{"compound": "Pd2MnIn", "space_group": "Fm-3m", "system": "double counting: fixed, kelvin: 600", "method": "PBEsol+DMFT at 600 K with a fixed double counting", "magnetic-ion contribution to the states at the poorer edge of the DMFT gap (0 if there is no gap or a wide band sets it) [%]": 0.00}
{"compound": "Cu2Hf5Pd6Ti12", "space_group": "No. 139", "method": "PBEsol", "total magnetic moment per atom [μB per atom]": 0.00}
{"compound": "Ga (gallium)", "space_group": "No. 71", "method": "r2SCAN", "mass per unit volume [g/cm³]": 5.71, "atomisation energy per atom [eV per atom]": 2.80, "DOS(EF) [per eV per atom]": 0.284, "experiment": "Ga (face-centred orthorhombic, Cmce): density = 5.91 g/cm³ (293 K); Ga (orthorhombic, Cmce): cohesive energy = 2.81 eV per atom"}
{"compound": "Rh2Si3Bi", "space_group": "Pm", "method": "r2SCAN", "average volume per atom [Å³/atom]": 17.9}